hexagonal barium difluoride (P-62m) was studied in optB88-vdW, where its energy relative to the fluorite phase equals -6.610 meV per atom.
Within PET-OMAD-S (machine-learned potential), tetragonal plumbous fluoride (P42/mnm) is found to have an energy relative to the fluorite phase of 68.62 meV per atom.
Within PBEsol, Ni2In-type strontium difluoride is found to have an energy relative to the fluorite phase of 152.1 meV per atom.
Within r²SCAN, Ni2In-type calcium difluoride is found to have an energy relative to the fluorite phase of 191.2 meV per atom.